Calculated properties

At the r2SCAN+rVV10 level, Cs₆K₃GaSb₄ in P6₃/mmc (calculated at 300 K) shows a cubic forces at classical thermal displacements percent of harmonic of 28, a four phonon percent of heat carrying phonons scattering of 13 and a tunnelling percent of conductivity of 22.